Simulation summary

Ca7NbSi2N9 (space group P21/m), holes by r2SCAN + SOC → absolute Seebeck coefficient S(T = 300 K) at doping level N = 1e+18 cm⁻³ 604 μV/K, absolute Seebeck coefficient S(T = 300 K) at doping level N = 1e+19 cm⁻³ 406 μV/K, absolute Seebeck coefficient S(T = 300 K) at doping level N = 1e+20 cm⁻³ 214 μV/K, absolute Seebeck coefficient S(T = 300 K) at doping level N = 1e+21 cm⁻³ 68 μV/K
Sr<sub>6</sub>TeSe<sub>3</sub>S<sub>2</sub> (space group C2/m), valence-band holes by HSE06 + SOC → absolute Seebeck coefficient S(T = 300 K) at doping level N = 1e+18 cm⁻³ 437 μV/K, absolute Seebeck coefficient S(T = 300 K) at doping level N = 1e+19 cm⁻³ 246 μV/K, absolute Seebeck coefficient S(T = 300 K) at doping level N = 1e+20 cm⁻³ 98 μV/K, absolute Seebeck coefficient S(T = 300 K) at doping level N = 1e+21 cm⁻³ 24 μV/K
BeK<sub>4</sub>P<sub>2</sub> (space group R-3m), conduction electrons by HSE06 + SOC → absolute Seebeck coefficient S(T = 300 K) at doping level N = 1e+18 cm⁻³ -346 μV/K, absolute Seebeck coefficient S(T = 300 K) at doping level N = 1e+19 cm⁻³ -162 μV/K, absolute Seebeck coefficient S(T = 300 K) at doping level N = 1e+20 cm⁻³ -45 μV/K
PbTi2O6 (space group C2/m), holes by r2SCAN + SOC (remark: The undoped crystal's own electrons and holes change the coefficient by 10 μV/K or more up to 10¹⁸ per cm³ at 900 K, and the second set's often at heavier doping and lower temperature too. Those values hang on the gap, and on giving electrons and holes the same relaxation time. r2SCAN usually makes a gap too narrow. HSE06 gives these bands a gap of 2.24 eV) → absolute Seebeck coefficient S(T = 300 K) at doping level N = 1e+18 cm⁻³ 714 μV/K, absolute Seebeck coefficient S(T = 300 K) at doping level N = 1e+19 cm⁻³ 515 μV/K, absolute Seebeck coefficient S(T = 300 K) at doping level N = 1e+20 cm⁻³ 318 μV/K, absolute Seebeck coefficient S(T = 300 K) at doping level N = 1e+21 cm⁻³ 131 μV/K
α-titanium aluminum carbide 312, conduction electrons by HSE06 + SOC → absolute Seebeck coefficient S(T = 300 K) at doping level N = 1e+18 cm⁻³ 8 μV/K, absolute Seebeck coefficient S(T = 300 K) at doping level N = 1e+19 cm⁻³ 8 μV/K, absolute Seebeck coefficient S(T = 300 K) at doping level N = 1e+20 cm⁻³ 8 μV/K, absolute Seebeck coefficient S(T = 300 K) at doping level N = 1e+21 cm⁻³ 2 μV/K
InCdAgSe<sub>3</sub> (space group Cm), valence-band holes by HSE06 + SOC → absolute Seebeck coefficient S(T = 300 K) at doping level N = 1e+18 cm⁻³ 529 μV/K, absolute Seebeck coefficient S(T = 300 K) at doping level N = 1e+19 cm⁻³ 333 μV/K, absolute Seebeck coefficient S(T = 300 K) at doping level N = 1e+20 cm⁻³ 151 μV/K, absolute Seebeck coefficient S(T = 300 K) at doping level N = 1e+21 cm⁻³ 25 μV/K
Rb2KBiF6 (space group Fm-3m), electrons by r2SCAN + SOC (remark: The electrons are so heavy that they may hop rather than move in bands, which the calculation assumes) → absolute Seebeck coefficient S(T = 300 K) at doping level N = 1e+18 cm⁻³ -777 μV/K, absolute Seebeck coefficient S(T = 300 K) at doping level N = 1e+19 cm⁻³ -578 μV/K, absolute Seebeck coefficient S(T = 300 K) at doping level N = 1e+20 cm⁻³ -380 μV/K, absolute Seebeck coefficient S(T = 300 K) at doping level N = 1e+21 cm⁻³ -178 μV/K
Ca<sub>2</sub>AsI (space group R-3m), conduction electrons by HSE06 + SOC → absolute Seebeck coefficient S(T = 300 K) at doping level N = 1e+18 cm⁻³ -497 μV/K, absolute Seebeck coefficient S(T = 300 K) at doping level N = 1e+19 cm⁻³ -301 μV/K, absolute Seebeck coefficient S(T = 300 K) at doping level N = 1e+20 cm⁻³ -126 μV/K, absolute Seebeck coefficient S(T = 300 K) at doping level N = 1e+21 cm⁻³ -33 μV/K